1. BaSrAu10 (P6/mmm, hexagonal), -0.8% uniaxial strain along [0001]: DFT-PBEsol density of states within about 0.4 eV of the Fermi level 0.379 states/eV per atom
2. HfTi3Si4 (Pmn21, orthorhombic): DFT (r2SCAN) (remark: doubtful: the average over energy may be far from the value at the Fermi level itself, and can even change the other way) density of states within about 0.4 eV of the Fermi level 0.318 states/eV per atom
3. NbMo2WS8 (Imm2, orthorhombic): optB88-vdW (remark: doubtful) density of states within about 0.4 eV of the Fermi level 0.236 states/eV per atom
4. Co2Ni3Si10 (Immm), +1.5% shear strain between [100] and [001]: MS2 density of states within about 0.4 eV of the Fermi level 0.166 states/eV per atom
5. VSn3S6Se2 (P2/m, monoclinic), +1.6% biaxial strain in the (001) plane, other dimensions held: DFT (LDA) density of states within about 0.4 eV of the Fermi level 0.394 states/eV per atom, spin polarisation near the Fermi level 41.26 %, largest spin moment on one atom 0.858 μB
6. GaVTe4 (P2/m), -0.5% uniaxial strain along [001]: PBE+D3(BJ) density of states within about 0.4 eV of the Fermi level 0.593 states/eV per atom, largest spin moment on one atom 1.144 μB
7. ZrVTi2Ge2Si6 (C2), on the lattice of HfZrTi2Ge2Si6: DFT (LDA) (remark: doubtful: the average over energy may be far from the value at the Fermi level itself, and can even change the other way) density of states within about 0.4 eV of the Fermi level 0.361 states/eV per atom
8. WMo5C6 (Amm2), -0.5% uniaxial strain along [001]: DFT-PBE density of states within about 0.4 eV of the Fermi level 0.212 states/eV per atom
9. GeSi5C5Sn (Cm, monoclinic): DFT-PBE density of states within about 0.4 eV of the Fermi level 0.097 states/eV per atom
10. GaAlNAs (P3m1, trigonal), +1% biaxial strain in the (0001) plane: DFT-PBE density of states within about 0.4 eV of the Fermi level 0.102 states/eV per atom, energy relative to the unstrained cell 1.749 meV/atom, mean in-plane stress, positive in tension 1.664 GPa
11. Hf3Ti4N7 (Immm): DFT (r2SCAN) density of states within about 0.4 eV of the Fermi level 0.369 states/eV per atom
12. WMoN2 (C2/m, monoclinic), +2.4% uniaxial strain along [010]: DFT-PBEsol density of states within about 0.4 eV of the Fermi level 0.448 states/eV per atom, energy relative to the unstrained cell 8.852 meV/atom, uniaxial stress, positive in tension 11.90 GPa
13. W3ReS4Se4 (P3m1, trigonal), -1% biaxial strain in the (0001) plane: GFN1-xTB (tight binding) density of states within about 0.4 eV of the Fermi level 0.287 states/eV per atom
14. Hf2ZrNbO8 (Pmm2, orthorhombic), +0.8% biaxial strain in the (001) plane: DFT-PBEsol (remark: doubtful) density of states within about 0.4 eV of the Fermi level 0.304 states/eV per atom
15. W6ZnSiSe6 (P-6), at 3 GPa: DFT-PBE density of states within about 0.4 eV of the Fermi level 0.304 states/eV per atom
16. TaNb3S8 (P2/m), +2% biaxial strain in the (001) plane, other dimensions held: PBE+D3(BJ) density of states within about 0.4 eV of the Fermi level 0.516 states/eV per atom, energy relative to the unstrained cell 8.389 meV/atom, mean in-plane stress, positive in tension 3.637 GPa